First-principles data

Formula & Space group & Functional & Volume [A^3/atom] \\
\hline
PbAt2 & Cmc21 & rVV10 & 45.2 \\